Computed values

| Crystal | System | Method | Remark | Result |
|---|---|---|---|---|
| hydroxylated m-HfO2(-111) surface with 2.3 nm⁻² terminal and 2.3 nm⁻² bridging OH | reaction O-H* + InCp → O-In* + CpH (first ligand exchange), 1.31 nm² cell | RPBE//r2SCAN+rVV10 | not checked against measurements; other bonds change too | reaction energy (from the separated reactants to the separated products) 0.30 eV; reaction energy (from the separated reactants to the adsorbed products, before desorption) 0.44 eV; desorption energy of the gaseous product -0.15 eV |
| loss of one F atom from adsorbed PtF6 to the Pt(111) surface, leaving PtF5* and F* | - | RPBE//rev-vdW-DF2 | this method puts whole depositions too far uphill | reaction energy (each species adsorbed separately) 0.00 eV |
| the reaction HfHCpN* → HfHN* + (Cp)* on Hf/N-terminated HfN(100) | - | rev-vdW-DF2 | this method puts whole depositions too far uphill | reaction energy (each species adsorbed separately) 0.95 eV |
| N2O* → NO* + N* on Ru(0001) precovered with 0.6 cymene nm⁻² | 1.59 nm² cell, cymene: p-cymene | RPBE//rev-vdW-DF2 | not checked against measurements | reaction energy (each species adsorbed separately) -2.29 eV |
| amorphous Ga2O3 | reaction Ga-O + HCl → Ga-Cl + H-O of one molecule with one Ga-O bond, at one 1.85 Å bond picked as typical, with the attacked Ga bonded to 4 O, and the leaving O to 3 Ga at angles of 113° and 130° to the bond | r2SCAN+rVV10 | this method missed its lab check on reaction energies; a learned potential made the glass; other bonds change too; the search is unsure in glasses with a metal; the molecule falls apart with no barrier; the attacked bond doesn't fully break; includes a lasting rearrangement of the glass | reaction energy (from the free gas and the empty glass, negative if favourable) 0.27 eV |
| the reaction HCOOH* → HCOO* + H* on Ir(111) precovered with 2.9 CH2CHCH2 per nm² | 1.03 nm² cell | RPBE//rev-vdW-DF2 | not checked against measurements | reaction energy (each species adsorbed separately) -0.29 eV |
| the reaction CH3OH* → CH3O* + H* on Mo(110) precovered with 4.5 N(CH3)2 per nm² | 1.12 nm² cell | RPBE//rev-vdW-DF2 | not checked against measurements; the layer rearranges into a higher form than its reference, and a lower one may exist | reaction energy (each species adsorbed separately) -0.90 eV |
| F-covered Si(110) with one adatom bound to each topmost Si | etch step (*Si)SiF3 + H2O(g) → *SiH + SiF3(OH)(g) (H2O breaking the last Si-Si back bond; once the site has reacted with 2 F2), 1.25 nm² cell | HSE06-D3(BJ)//r2SCAN+rVV10 | not checked against measurements; may include the relief of strain in an etched pit | reaction energy (from the separated reactants to the separated products) -2.13 eV; reaction energy (from the separated reactants to the adsorbed products, before desorption) -2.53 eV; desorption energy of the gaseous product 0.40 eV |
| InGaZnO4 in the amorphous state | reaction In-O + H2S → In-SH + H-O of one molecule with one In-O bond, at one 2.19 Å bond picked as typical, with the attacked In bonded to 6 O, and the leaving O to 4 In at angles of 108°, 112° and 139° to the bond | r2SCAN on r2SCAN+rVV10 geometries | the same calculation in r2SCAN+rVV10 missed its lab check on reaction energies; a learned potential made the glass; other bonds change too; the search is unsure in glasses with a metal; the attacked bond doesn't fully break | reaction energy (from the free gas and the empty glass, negative if favourable) 2.57 eV |
| dissociation of adsorbed CHCCHCC into adsorbed CHCC and CHC on the Al/Co-terminated CoAl(110) surface bearing 6.6 O atoms per nm² | 0.91 nm² cell | RPBE//rev-vdW-DF2 | not checked against measurements; the layer rearranges into a higher form than its reference, and a lower one may exist | reaction energy (each species adsorbed separately) -0.53 eV |
| the reaction SiF2CH3* → CH3* + SiF2* on Si-terminated ZrSi2(021) (axes c < a < b) | - | optB88-vdW//rev-vdW-DF2 | not checked against measurements | reaction energy (each species adsorbed separately) -0.09 eV |
| Ge(110), with one H on each top Ge atom | etch step (*Ge)(*GeH)GeCl2 + Cl(g) → Ge-Cl-Ge, with the radical bridging the two atoms whose bond has parted (Cl• breaking the Ge-Ge chain bond; once the site has reacted with 1 HCl), 1.36 nm² cell | RPBE//r2SCAN+rVV10 | not checked against measurements; other bonds change too; without the halogen atom's spin-orbit coupling | reaction energy (from the separated reactants to the product) -2.40 eV |
| the reaction Al(CH3CH(CH2)CH3)(acac)* → Al(acac)* + CH3CH(CH2)CH3* on Al/Cu-terminated θ-CuAl2(101) | acac: acetylacetonate | rev-vdW-DF2 | this method puts whole depositions too far uphill | reaction energy (each species adsorbed separately) 0.71 eV |
| reaction Ni(dmap)* + H* → Ni* + Hdmap* on Ni/Si-terminated NiSi(010) (axes b < a < c) | Hdmap: 1-dimethylamino-2-propanol, dmap: 1-dimethylamino-2-propoxide | rev-vdW-DF2 | this method puts whole depositions too far uphill | reaction energy (each species adsorbed separately) 1.52 eV |
| organosilicate glass (SiCOH) with one methyl group to each Si (modelled as Si22C22O33H66) | reaction Si-CH3 + CH3OH → Si-OCH3 + CH4 of one molecule with one Si-CH3 bond, at one 1.84 Å bond picked as typical, with the attacked Si bonded to 3 O and 1 C, and the leaving C to 3 H and 1 Si at angles of 110°, 111° and 112° to the bond | PBE0-D3(BJ) on r2SCAN+rVV10 geometries | the same calculation in r2SCAN+rVV10 missed its lab check on reaction energies; the glass is a bond-switching model | reaction energy (from the free gas and the empty glass, with the by-product removed to the gas, negative if favourable) -1.10 eV |
| clean AlN(0001)-2×2 with Al adatoms | reaction N2H4(g) → NH2* + NH2* (dissociative adsorption; NH2 goes to the Al adatom and NH2 to the Al rest atom) at an adatom and the nearest rest atom (bare Al and bare Al), 1.00 nm² cell | RPBE//r2SCAN+rVV10 | not checked against measurements | reaction energy (from the separated reactants to the product) -4.16 eV |
| cleavage of surface-bound AlI into adsorbed Al and I atoms on the Al-terminated (100) facet of NiAl | - | r2SCAN+rVV10//rev-vdW-DF2 | this method puts whole depositions too far uphill | reaction energy (each species adsorbed separately) -0.55 eV |
| GaN(000-1) with co-adsorbed H on surrounding sites | reaction C2H5* + H* → C2H6(g) (recombinative desorption) at two neighbouring top atoms (N-C2H5 and N-H), H on three top atoms in four, 1.05 nm² cell | r2SCAN+rVV10 | not checked against measurements | reaction energy (to the separated products) 3.83 eV |
| the reaction CCHCHCC* → CHCHC* + C2* on Al-terminated D023-ZrAl3(110) | - | RPBE//rev-vdW-DF2 | not checked against measurements | reaction energy (each species adsorbed separately) 0.48 eV |
| reaction (Cp)* → cyclo[CCHCHCHCH]* + H* on Al-terminated RuAl(100) precovered with 3.7 I per nm² | 1.07 nm² cell | r2SCAN+rVV10//rev-vdW-DF2 | not checked against measurements | reaction energy (each species adsorbed separately) 0.57 eV |
| amorphous SiO2 with 4.1 OH per nm² | reaction O-H* + O-VO(OiPr)2* → (O)2VO(OiPr)* + iPrOH (later ligand exchange; following O-H* + VO(OiPr)3 → O-VO(OiPr)2* + iPrOH; the grafted V is bonded to one O of the surface), 1.45 nm² cell | RPBE//r2SCAN+rVV10 | not checked against measurements; one patch of a glass that a learned potential made | reaction energy (to the separated products) 0.44 eV; reaction energy (to the adsorbed products, before desorption) 0.77 eV; desorption energy of the gaseous product -0.33 eV |
| the reaction Al(CH3)F* → AlF* + CH3* on Rh(100) | - | rev-vdW-DF2 | this method puts whole depositions too far uphill | reaction energy (each species adsorbed separately) -0.63 eV |
| otherwise clean Si(001)-2×1, with its top layer of Ge | reaction AsH* → As* + H* (decomposition of an adsorbed fragment; the group's H moves to a surface Ge atom that is bonded to its site) bridging neighbouring atoms of two dimers in one row (Ge and Ge), 2.36 nm² cell | HSE06-D3(BJ)//r2SCAN+rVV10 | not checked against measurements; its electronic state is in doubt | reaction energy 0.34 eV |
| surface reaction of adsorbed SiH4 with adsorbed F, giving adsorbed SiH3 and HF, on Si-terminated tetragonal MoSi2(112) carrying 16.9 pre-adsorbed F per nm² | 1.24 nm² cell | RPBE//rev-vdW-DF2 | not checked against measurements; the surface itself rearranges; the layer rearranges into a higher form than its reference, and a lower one may exist; the layer has a lower arrangement that the search missed; may include a further rebuilding of the surface | reaction energy (each species adsorbed separately) 1.20 eV |
| bare Ta(110) | reaction C5H5* → C5H4* + H* (ligand's decomposition on a metal; following CpH → C5H5* + H), 1.23 nm² cell | RPBE//r2SCAN+rVV10 | not checked against measurements | reaction energy -0.36 eV; reaction energy (to the product, at the best site found) -0.65 eV |
| surface decomposition of CH3CHCHC* to CH3CCHC* + H* on the Al termination of Ni2Al3(10-11) | - | optB88-vdW//rev-vdW-DF2 | not checked against measurements | reaction energy (each species adsorbed separately) -0.15 eV |
| otherwise H-saturated Ge(110) | reaction I* + H* → HI(g) (recombinative desorption) at two bonded surface atoms (Ge-I and Sn-H), 1.36 nm² cell | HSE06-D3(BJ)//r2SCAN+rVV10 with a CCSD(T) cluster correction | not checked against measurements | reaction energy (to the separated products) 2.01 eV; reaction energy (to the adsorbed products, before desorption) 1.57 eV; desorption energy of the gaseous product 0.45 eV |
| reaction AlH(Cp)* → AlH* + (Cp)* on Al/Cu-terminated η2-CuAl(001) (axes b < c < a) | - | RPBE//rev-vdW-DF2 | this method puts whole depositions too far uphill | reaction energy (each species adsorbed separately) -0.07 eV |
| GeSe2 in the amorphous state | reaction Ge-Se + HBr → Ge-Br + H-Se of one molecule with one Ge-Se bond, at one 2.36 Å bond picked as typical, with the attacked Ge bonded to 4 Se, and the leaving Se to 2 Ge at an angle of 102° to the bond | r2SCAN+rVV10 | this method missed its lab check on reaction energies; a learned potential made the glass | reaction energy (from the free gas and the empty glass, negative if favourable) 0.33 eV |
| reaction RhF5* → RhF4* + F* on Si-terminated MnP-type RhSi(011) (axes b < a < c) precovered with 7.6 F per nm² | 1.58 nm² cell | optB88-vdW//rev-vdW-DF2 | this method puts whole depositions too far uphill; the surface itself rearranges; the layer rearranges into a higher form than its reference, and a lower one may exist; an adsorbed state may be short-lived; the search may have missed a lower arrangement of the layer | reaction energy (each species adsorbed separately) -3.38 eV |
| elementary step *Ti(CH3)Cl3 → *Ti(CH2)Cl3 + *H on the Si/Ti-terminated (131) facet of TiSi2 (C54 structure, a < b < c) | - | RPBE//rev-vdW-DF2 | this method puts whole depositions too far uphill | reaction energy (each species adsorbed separately) -0.04 eV |
| β-Si3N4(0001) terminated with 6.0 NH2/nm² and 6.0 NH/nm² | etch step (*N)2(*NH)Si(NH2) + HF(g) → (*N)(*NH)SiF(NH2) + *NH (HF breaking the Si-N back bond (to *N), with a neighbouring group of the surface as the proton's relay), 1.50 nm² cell | HSE06-D3(BJ)//r2SCAN+rVV10 | not checked against measurements | reaction energy (from the separated reactants to the product) -0.03 eV; reaction energy (from the separated reactants to the product, at the best site found) -0.21 eV |